Relaxed structures from a DFT study of atomic N adsorbed on Cu(100), with half a layer of Cl in fourfold hollows (c(2×2))

They can include metastable forms and reference structures, such as a clean host or a free molecule. Learned potentials proposed many of the starting structures, and made any amorphous part.

A slab (Cl8Cu64N), relaxed in rev-vdW-DF2 with the first 32 atoms held:
73
Lattice="10.204 0 0 0 10.204 0 0 0 24.3192" pbc="T T F"
Cu 1.276 1.276 5.066
Cu 3.826 1.276 5.066
Cu 6.378 1.276 5.066
Cu 8.928 1.276 5.066
Cu 1.276 3.826 5.066
Cu 3.826 3.826 5.066
Cu 6.378 3.826 5.066
Cu 8.928 3.826 5.066
Cu 1.276 6.378 5.066
Cu 3.826 6.378 5.066
Cu 6.378 6.378 5.066
Cu 8.928 6.378 5.066
Cu 1.276 8.928 5.066
Cu 3.826 8.928 5.066
Cu 6.378 8.928 5.066
Cu 8.928 8.928 5.066
Cu 0 0 6.87
Cu 2.551 0 6.87
Cu 5.102 0 6.87
Cu 7.653 0 6.87
Cu 0 2.551 6.87
Cu 2.551 2.551 6.87
Cu 5.102 2.551 6.87
Cu 7.653 2.551 6.87
Cu 0 5.102 6.87
Cu 2.551 5.102 6.87
Cu 5.102 5.102 6.87
Cu 7.653 5.102 6.87
Cu 0 7.653 6.87
Cu 2.551 7.653 6.87
Cu 5.102 7.653 6.87
Cu 7.653 7.653 6.87
Cu 1.287 1.275 8.699
Cu 3.827 1.277 8.699
Cu 6.367 1.276 8.699
Cu 8.929 1.276 8.665
Cu 1.261 3.811 8.682
Cu 3.826 3.781 8.689
Cu 6.394 3.81 8.682
Cu 8.929 3.837 8.699
Cu 1.229 6.378 8.69
Cu 3.825 6.379 8.653
Cu 6.423 6.377 8.689
Cu 8.928 6.378 8.699
Cu 1.261 8.943 8.683
Cu 6.394 8.944 8.682
Cu 8.929 8.918 8.699
Cu 3.827 8.976 8.69
Cu 0.001 -0.001 10.487
Cu 2.539 -0.001 10.533
Cu 5.115 0 10.534
Cu 7.653 0 10.487
Cu 0.001 2.551 10.487
Cu 2.538 2.554 10.534
Cu 5.115 2.553 10.535
Cu 7.654 2.551 10.487
Cu 2.482 5.034 10.495
Cu 5.171 5.033 10.492
Cu 0.001 5.089 10.534
Cu 7.651 5.089 10.535
Cu 0.002 7.666 10.533
Cu 2.482 7.722 10.499
Cu 5.171 7.723 10.496
Cu 7.651 7.665 10.534
N 3.826 6.378 10.592
Cl 1.201 1.276 12.155
Cl 6.453 1.276 12.155
Cl 8.929 3.751 12.155
Cl 8.929 9.004 12.155
Cl 3.826 3.539 12.254
Cl 0.989 6.379 12.254
Cl 6.665 6.379 12.254
Cl 3.826 9.215 12.254

A slab (Cl8Cu64N), relaxed in vdW-DF2 with the first 32 atoms held:
73
Lattice="10.6168 0 0 0 10.6168 0 0 0 25.3032" pbc="T T F"
Cu 1.327 1.327 5.271
Cu 3.981 1.327 5.271
Cu 6.636 1.327 5.271
Cu 9.289 1.327 5.271
Cu 1.327 3.981 5.271
Cu 3.981 3.981 5.271
Cu 6.636 3.981 5.271
Cu 9.289 3.981 5.271
Cu 1.327 6.636 5.271
Cu 3.981 6.636 5.271
Cu 6.636 6.636 5.271
Cu 9.289 6.636 5.271
Cu 1.327 9.289 5.271
Cu 3.981 9.289 5.271
Cu 6.636 9.289 5.271
Cu 9.289 9.289 5.271
Cu 0 0 7.148
Cu 2.655 0 7.148
Cu 5.308 0 7.148
Cu 7.963 0 7.148
Cu 0 2.655 7.148
Cu 2.655 2.655 7.148
Cu 5.308 2.655 7.148
Cu 7.963 2.655 7.148
Cu 0 5.308 7.148
Cu 2.655 5.308 7.148
Cu 5.308 5.308 7.148
Cu 7.963 5.308 7.148
Cu 0 7.963 7.148
Cu 2.655 7.963 7.148
Cu 5.308 7.963 7.148
Cu 7.963 7.963 7.148
Cu 3.98 6.637 8.945
Cu 9.29 1.327 9.019
Cu 3.981 3.908 9.033
Cu 1.309 3.963 9.047
Cu 6.655 3.962 9.046
Cu 1.253 6.636 9.034
Cu 6.709 6.635 9.033
Cu 1.309 9.307 9.047
Cu 6.655 9.309 9.047
Cu 3.982 9.365 9.034
Cu 1.344 1.326 9.059
Cu 3.982 1.328 9.086
Cu 6.62 1.327 9.059
Cu 9.291 3.998 9.059
Cu 9.289 6.636 9.086
Cu 9.29 9.274 9.059
Cu 7.967 0.004 10.904
Cu 10.613 0.004 10.904
Cu 10.614 2.65 10.904
Cu 7.968 2.65 10.904
Cu 2.594 5.249 10.891
Cu 5.369 5.248 10.888
N 3.981 6.636 10.924
Cu 2.593 8.023 10.895
Cu 5.369 8.024 10.892
Cu 2.629 2.68 10.976
Cu 5.335 2.679 10.977
Cu 0.024 5.282 10.976
Cu 7.938 5.282 10.977
Cu 0.024 7.988 10.975
Cu 7.938 7.988 10.976
Cu 2.63 10.593 10.975
Cu 5.334 10.594 10.976
Cl 1.231 1.327 12.652
Cl 6.732 1.327 12.652
Cl 9.291 3.885 12.652
Cl 9.29 9.386 12.652
Cl 3.981 3.649 12.754
Cl 0.996 6.637 12.754
Cl 6.968 6.637 12.754
Cl 3.981 9.621 12.754

A slab (Cl8Cu64N), relaxed in RPBE with the first 32 atoms held:
73
Lattice="10.3882 0 0 0 10.3882 0 0 0 24.7584" pbc="T T F"
Cu 1.299 1.299 5.158
Cu 3.895 1.299 5.158
Cu 6.493 1.299 5.158
Cu 9.089 1.299 5.158
Cu 1.299 3.895 5.158
Cu 3.895 3.895 5.158
Cu 6.493 3.895 5.158
Cu 9.089 3.895 5.158
Cu 1.299 6.493 5.158
Cu 3.895 6.493 5.158
Cu 6.493 6.493 5.158
Cu 9.089 6.493 5.158
Cu 1.299 9.089 5.158
Cu 3.895 9.089 5.158
Cu 6.493 9.089 5.158
Cu 9.089 9.089 5.158
Cu 0 0 6.994
Cu 2.598 0 6.994
Cu 5.194 0 6.994
Cu 7.792 0 6.994
Cu 0 2.598 6.994
Cu 2.598 2.598 6.994
Cu 5.194 2.598 6.994
Cu 7.792 2.598 6.994
Cu 0 5.194 6.994
Cu 2.598 5.194 6.994
Cu 5.194 5.194 6.994
Cu 7.792 5.194 6.994
Cu 0 7.792 6.994
Cu 2.598 7.792 6.994
Cu 5.194 7.792 6.994
Cu 7.792 7.792 6.994
Cu 9.091 1.299 8.822
Cu 3.896 3.839 8.838
Cu 1.282 3.878 8.844
Cu 6.511 3.877 8.844
Cu 1.241 6.493 8.84
Cu 3.894 6.494 8.808
Cu 6.549 6.493 8.838
Cu 1.282 9.106 8.845
Cu 3.896 9.148 8.84
Cu 6.511 9.107 8.844
Cu 1.313 1.298 8.861
Cu 3.896 1.3 8.864
Cu 6.48 1.299 8.861
Cu 9.091 3.909 8.861
Cu 9.089 6.493 8.864
Cu 9.09 9.076 8.861
Cu 5.247 5.141 10.648
Cu 0.001 -0.001 10.675
Cu 7.792 0 10.675
Cu 0.001 2.596 10.675
Cu 2.584 2.612 10.733
Cu 5.208 2.612 10.734
Cu 7.792 2.597 10.675
Cu 2.543 5.142 10.651
Cu 0.014 5.18 10.733
Cu 7.777 5.18 10.734
Cu 0.014 7.805 10.731
Cu 2.543 7.845 10.655
Cu 5.247 7.846 10.652
Cu 7.777 7.804 10.733
Cu 2.585 10.375 10.731
Cu 5.208 10.376 10.733
N 3.895 6.493 10.79
Cl 1.211 1.299 12.362
Cl 6.581 1.299 12.362
Cl 9.091 3.808 12.362
Cl 9.09 9.178 12.362
Cl 3.895 3.569 12.477
Cl 0.973 6.494 12.477
Cl 6.819 6.494 12.477
Cl 3.895 9.415 12.477
